Calculated properties

Formula & System & Functional & Remark & Result \\
\hline
ZnEt2 adsorbed on fluorinated wurtzite ZnO(0001), with 5.6 bridging F per nm² & molecularly adsorbed at 0.92 per nm² & ωB97M-V//r2SCAN+rVV10 & not checked against measurements; the slab has an unscreened polarization field; a bond of the surface opens & electronic adsorption energy ΔE_ads, exothermic negative -1.56 eV \\
hydroxylated (101) face of α-cristobalite SiO2 with 4.9 OH nm⁻² present as single silanols & band of the O-C stretch of CH3 bonded to O (the 2nd highest in wavenumber of 3 such; one mode per cell) at the reacting site before the step O-Hf(OMe)3* + H2S → O-Hf(OMe)2(SH)* + MeOH (earlier: Hf(OMe)4 monomer binds at O-H and loses OMe as MeOH), A_cell = 1.6 nm² & rev-vdW-DF2 & - & bond length averaged over the stretching bonds 1.422 Å \\